Simulation summary

r2SCAN run on Ag3 Na1 O4 (#12) finished: heat of formation = -0.45 eV per atom
r2SCAN run on SrPbTe2 (R-3m) finished: heat of formation = -1.25 eV per atom
r2SCAN run on C1 S1 U3 (#5) finished: heat of formation = -0.74 eV per atom
PBE run on Ba2 Cd1 (#139) finished: heat of formation = -0.24 eV per atom
r2SCAN run on dimagnesium cobalt pentahydride (#107) finished: heat of formation = -0.29 eV per atom; vs expt.: Mg2CoH5 (P4/nmm): formation enthalpy = -215 kJ/mol
r2SCAN run on Ba1 Ge3 Ir1 (#107) finished: heat of formation = -0.56 eV per atom
r2SCAN run on Li2 O2 Zn1 (#9) finished: heat of formation = -1.81 eV per atom
r2SCAN run on C1 Mn2 Sn1 Th1 (#63) finished: heat of formation = -0.32 eV per atom